Simulation summary

1. a-InGaZnO (In:Ga:Zn = 1:2:1), O atom (bonded to 1 In, 2 Ga and 1 Zn; 3.88 Å from the defect) at an O vacancy holding one H (charge -1; as H on metal; the missing O was bonded to 3 Ga; nearest metals Ga at 1.4 Å, Zn at 2.0 Å, Ga at 2.3 Å, Zn at 3.0 Å and Ga at 3.2 Å): HSE06 on r2SCAN geometries (remark: such values missed their lab check; a learned potential made the glass; metals trap two of the electrons, and in HSE06 such forms are almost never as stable as charge +1) oxygen-17 quadrupolar coupling C_Q 1.99 MHz
2. clean (10-10) surface of AlN, F atom (in F3S; bonded to S; one of 3 alike) of reacted SF6 (split into F3S (on N) and 3 × F (on Al)), adsorption density 1.08 nm⁻²: PBEsol ΔSCF on r2SCAN+rVV10 geometries (remark: not checked against measurements; other products may be lower; less sure, as electrons probably drifted into a level that the hole pulls down) F 1s binding energy shift relative to F bonded to S in gas-phase SF6 -0.76 eV
3. non-crystalline Nb2O5, one Ne atom, passing through a ring of 5 Nb and 5 O at one periodic cell's bottleneck, centred 2.02 Å from the nearest atom of the undisturbed structure, closest contact 2.32 Å between Ne of the gas and O of the glass: r2SCAN+rVV10 (remark: a learned potential made the glass; the top is approximate, as no saddle converged) jump length across the barrier 3.7 Å, max net atomic shift over the hop (glass atoms only) 0.4 Å, E_TS − E(shallower site) for that single hop at coarser settings 0.13 eV, activation energy for that single hop out of the deeper well (coarser computational settings) 1.02 eV
4. bare m-HfO2(-111) surface, F atom (bonded to 3 Hf of the surface) of reacted WF6 (split into F5W (on Hf and O) and F (on Hf)), adsorption density 0.76 nm⁻²: r2SCAN ΔSCF on r2SCAN+rVV10 geometries (remark: not checked against measurements; other products may be lower) F 1s binding energy shift relative to F bonded to W in gas-phase WF6 -2.77 eV, F 1s CLS in the initial-state approximation, relative to F bonded to W in isolated WF6 molecules -1.41 eV, final-state contribution to the F 1s core-level shift relative to F bonded to W in gas-phase WF6 -1.36 eV
5. Fe-doped polar orthorhombic ZrO2 (Pca2₁) with Fe on 18.8% of cation sites and charge-compensating vacancies on 4.69% of O sites, stress-free, single Zr26Fe6O61 special quasirandom structure, collective polarization reversal through the Pbcm intermediate with oxygen crossing the cation planes: DFT (r2SCAN) (remark: the same calculation in r2SCAN+rVV10 missed its lab check; includes an atom's hop to another site; real films switch at far lower fields) intrinsic coercive field from the maximum slope of the switching path, forward 13.6 MV/cm, intrinsic coercive field from the maximum slope of the switching path, backward 13.7 MV/cm
6. atom of phosphorus replacing nickel at the coincidence interface joining the (110) face of NiAl to the (0001) face of ruthenium, 0.93 nm² of interface per solute atom, supercell with 8:15 surface cells, rotation angle 30°, in-plane strains in Ru of -0.2% and -2.2%: RPBE (remark: not checked against measurements; an idealized interface, with no sites tried inside the Ru) energy of the solute at its most stable segregation site minus that on a substitutional site in bulk NiAl -2.03 eV
7. cubic InSb [F-43m], intrinsic stacking fault (ISF) on (111), ε_xx = ε_yy = −2% with x and y in the plane, one per 54 Å in a periodic cell: TASK on r2SCAN geometries (remark: not checked against measurements; a shift away from the gap comes only from the repetition) computed BGN -0.001 eV, VBM shift relative to the perfect crystal 0.008 eV, CBM shift relative to the perfect crystal 0.010 eV
8. substitutional Re at the Mo site in a freestanding 2H-MoS2 monolayer under a compressive biaxial strain of 2%: r2SCAN+rVV10 + spin-orbit coupling (remark: such values missed their lab check) (+/0) level relative to the valence band maximum 1.32 eV, (+/0) level's depth below the conduction band minimum 0.61 eV, vacuum-referenced (+1/0) charge transition level -4.71 eV, (0/−) level relative to the valence band maximum 2.09 eV, (0/−) level's depth below the conduction band minimum -0.17 eV, vacuum-referenced (0/-1) charge transition level -3.94 eV